Simulation summary

ZrN in P6₃/mmc, #194, initial space group P-3m1 | GGA-PBEsol (remark: doubtful) | mean carrier speed at the Fermi energy: 4.744 10⁵ m/s
NiAgPt₂ in P4/mmm, #123, at the lattice parameters of NiAgCu₂ | rSCAN (remark: doubtful) | mean carrier speed at the Fermi energy: 4.746 10⁵ m/s
Ti in P6/mmm | rev-vdW-DF2 | mean carrier speed at the Fermi energy: 2.263 10⁵ m/s
TiMoN₂ in P-6m2, #187, at 4 GPa | GGA-PBEsol | mean carrier speed at the Fermi energy: 2.733 10⁵ m/s
FeNi in Pmmn, #59 | GGA-PBEsol (remark: doubtful) | mean carrier speed at the Fermi energy: 2.949 10⁵ m/s
ZnSiSb2 in P4/mmm | LDA (remark: doubtful) | mean carrier speed at the Fermi energy: 10.37 10⁵ m/s
L12 LuAl3 in Pm-3m, on the lattice of LuGa3 | PBE+D4 | mean carrier speed at the Fermi energy: 6.906 10⁵ m/s
CuSnO₂ in P4mm, #99 | LDA | mean carrier speed at the Fermi energy: 3.732 10⁵ m/s
Hg₂AsCl in P3m1, #156 | PBE+D3(BJ) (remark: doubtful) | mean carrier speed at the Fermi energy: 3.517 10⁵ m/s
EuO in Fm-3m, #225, uniaxial strain ∥ [111]: -1% | LDA | mean carrier speed at the Fermi energy: 1.392 10⁵ m/s | largest single-site spin moment (m_max): 6.663 μB [observed: unstrained EuO (rock salt, Fm-3m): ordered moment = 6.9 μB (for Eu)]
Mn2SeTe in P3m1 | GGA-PBEsol (remark: not the ground state) | mean carrier speed at the Fermi energy: 1.641 10⁵ m/s | largest single-site spin moment (m_max): 4.234 μB
L11 NiCu in R-3m, -1.6% uniaxial strain along [1-100] | WC | mean carrier speed at the Fermi energy: 3.678 10⁵ m/s
TaSi in P63/mmc, at 4.5 GPa | GGA-PBEsol (remark: doubtful) | mean carrier speed at the Fermi energy: 3.947 10⁵ m/s
L12-ordered Pt₃Ni | GGA-PBEsol (remark: doubtful) | mean carrier speed at the Fermi energy: 2.953 10⁵ m/s
CoMoRuAu in F-43m, #216, at 2 GPa | GGA-PBE | mean carrier speed at the Fermi energy: 2.144 10⁵ m/s | spin polarization around the Fermi energy: -5.87 % | largest single-site spin moment (m_max): 1.549 μB
Ti2SiGe in C2/m, +5.4% shear strain between [001] and [010] | GGA-PBEsol (remark: doubtful) | mean carrier speed at the Fermi energy: 3.645 10⁵ m/s